Computed values

PBE+D4 run on KI (Pm-3m), (110) surface, 12.3 Å film finished: E_vac − E_VBM = 5.04 eV; vs experimental value: KI (Fm-3m): ionisation energy 7 eV (approximate intrinsic photoelectric threshold, photoemission threshold)
PBE+D3(BJ) run on 3R-molybdenum(IV) selenide (#160), nanosheet, 2 layers (remark: doubtful) finished: E_vac − E_VBM = 5.05 eV
revPBE run on ordered Ga0.5Al0.5P0.5Sb0.5 (11-20) surface (#160), 8.2 Å film finished: E_vac − E_VBM = 4.94 eV
DFT (LDA) run on hafnium titanium sulfide (Hf2TiS6) (#12), nanosheet, 2 layers finished: E_vac − E_VBM = 6.33 eV
DFT (PBE) run on high-pressure cubic palladium difluoride (001) surface, 5.3 Å film (remark: doubtful: the cells may differ in a second way, such as a distortion that only some of them made, so their differences needn't come from the stated change) finished: E_vac − E_VBM = 6.60 eV
DFT (LDA) run on ordered CdS0.5Se0.5 (100) surface (#31), 8.3 Å film finished: E_vac − E_VBM = 6.10 eV
PBE+D3(BJ) run on plumbous oxide, Al(Pb) in a sheet, 25% Al (remark: doubtful) finished: E_vac − E_VBM = 2.67 eV
DFT (PBEsol) run on Na2HCl, (11-20)-oriented film, about 7 Å thick ({110} on the underlying cubic axes), with F for the outermost Cl finished: E_vac − E_VBM = 3.97 eV